Calculated properties

* CoNbTa (Fmmm): TM density of states within about 0.2 eV of the Fermi level 0.879 states/eV per atom
* Te (Pm-3m), at 1.5 GPa: PBEsol density of states within about 0.2 eV of the Fermi level 0.538 states/eV per atom, mean Fermi velocity 16.25 10⁵ m/s, Drude plasma energy (mean over directions) 11.14 eV, resistivity times mean free path, ρλ (mean over directions) 6.451 10⁻¹⁶ Ω m²
* CrMoV₂ (Fm3̄m), uniaxial [110] strain of -0.75%: LDA density of states within about 0.2 eV of the Fermi level 0.729 states/eV per atom, mean Fermi velocity 5.780 10⁵ m/s, energy relative to the unstrained cell 0.380 meV/atom, uniaxial stress, positive in tension -1.274 GPa
* Ti2RhPtGa2 (P-6m2): PBEsol density of states within about 0.2 eV of the Fermi level 0.576 states/eV per atom, shear modulus (Hill average) 50.69 GPa, Young's modulus (Hill average) 139.0 GPa, elastic constant C11 315.3 GPa, elastic constant C12 160.1 GPa, elastic constant C13 112.9 GPa
* CuSiSr (I4₁md): HSE06 density of states within about 0.2 eV of the Fermi level 0.390 states/eV per atom
* AgAl₂Cu (I4/mmm), cell parameters taken from AgCuZn₂: r2SCAN-L density of states within about 0.2 eV of the Fermi level 0.369 states/eV per atom, mean Fermi velocity 8.611 10⁵ m/s
* MoP (P6̄m2), uniaxial [11̄00] strain of +1.6%: rVV10 density of states within about 0.2 eV of the Fermi level 0.450 states/eV per atom, mean Fermi velocity 5.538 10⁵ m/s, energy relative to the unstrained cell 3.043 meV/atom, uniaxial stress, positive in tension 4.081 GPa
* RhSn₂ (I4/mcm), under biaxial strain of -1% in the (001) plane: HSE06 density of states within about 0.2 eV of the Fermi level 0.300 states/eV per atom, energy relative to the unstrained cell 3.149 meV/atom, mean in-plane stress, positive in tension -2.602 GPa
* MoNiSi₃Zr (Amm2), cell parameters taken from ZrHfNiSi₃: r2SCAN+rVV10 density of states within about 0.2 eV of the Fermi level 0.496 states/eV per atom
* GePRu₂Sr (I4mm): HISS+SOC density of states within about 0.2 eV of the Fermi level 0.317 states/eV per atom
* AgPd₅ (P4/mmm): r2SCAN+SOC density of states within about 0.2 eV of the Fermi level 1.577 states/eV per atom
* Mo₅V (Cmmm): OFR2 density of states within about 0.2 eV of the Fermi level 0.530 states/eV per atom